HSE06 on r²SCAN geometries gives a Zn atom (bonded to 4 O at 1.93 to 2.13 Å) in amorphous InGaZnO4 (defect-free, quenched sample 4) (remark: such values missed their lab check; a learned potential made the glass) an electric quadrupole interaction constant C_Q(⁶⁷Zn) of 23.9 MHz.